{"formula": "Ti5Ta", "sg": "P-62m, No. 189", "xc": "PBEsol+SOC", "density of states within about 0.2 eV of the Fermi level [states/eV per atom]": 1.478}
{"formula": "W2RuCo5", "sg": "Amm2, No. 38", "case": "+3% uniaxial strain parallel to [010]", "xc": "r2SCAN meta-GGA", "density of states within about 0.2 eV of the Fermi level [states/eV per atom]": 0.871, "energy relative to the unstrained cell [meV/atom]": 12.85, "uniaxial stress, positive in tension [GPa]": 10.99}
{"formula": "BaSrGe4", "sg": "P2/m, No. 10", "xc": "DFT-LDA", "density of states within about 0.2 eV of the Fermi level [states/eV per atom]": 0.100}
{"formula": "Li5AgSe4", "sg": "C2/m, No. 12", "xc": "PBEsol+D3", "density of states within about 0.2 eV of the Fermi level [states/eV per atom]": 0.155}
{"formula": "Ru4Cu", "sg": "I4/m, No. 87", "case": "+1.8% [100]/[001] shear strain", "xc": "r2SCAN meta-GGA", "density of states within about 0.2 eV of the Fermi level [states/eV per atom]": 1.212, "energy relative to the unstrained cell [meV/atom]": 2.303, "shear stress [GPa]": 3.061}
{"formula": "WTaMoCo5", "sg": "Cm, No. 8", "xc": "DFT-LDA", "density of states within about 0.2 eV of the Fermi level [states/eV per atom]": 0.990}
{"formula": "Ni5Cu", "sg": "P-6m2, No. 187", "xc": "HSE06 hybrid DFT", "density of states within about 0.2 eV of the Fermi level [states/eV per atom]": 0.296, "spin polarisation near the Fermi level [%]": -24.58, "largest spin moment on one atom [μB]": 1.058}
{"formula": "Sn3Zn2Te5", "sg": "R-3m, No. 166", "case": "under 4 GPa", "xc": "MS-PBEl", "density of states within about 0.2 eV of the Fermi level [states/eV per atom]": 0.207}
{"formula": "CdHgSeTe", "sg": "P4/nmm, No. 129", "xc": "r2SCAN meta-GGA", "density of states within about 0.2 eV of the Fermi level [states/eV per atom]": 0.423}
{"formula": "SrBaSb", "sg": "I4/mmm, No. 139", "case": "constrained to the SrCaSb lattice", "xc": "mBEEF", "density of states within about 0.2 eV of the Fermi level [states/eV per atom]": 0.343}
{"formula": "MnRh5Cu2", "sg": "I4/mmm, No. 139", "case": "+1.6% equibiaxial strain in (100)", "xc": "HSE06 hybrid DFT", "density of states within about 0.2 eV of the Fermi level [states/eV per atom]": 0.621, "spin polarisation near the Fermi level [%]": 28.05, "largest spin moment on one atom [μB]": 4.269, "energy relative to the unstrained cell [meV/atom]": 4.653, "mean in-plane stress, positive in tension [GPa]": 3.426}
{"formula": "Y2IrZn", "sg": "P4/mmm", "xc": "WC", "density of states within about 0.2 eV of the Fermi level [states/eV per atom]": 0.632}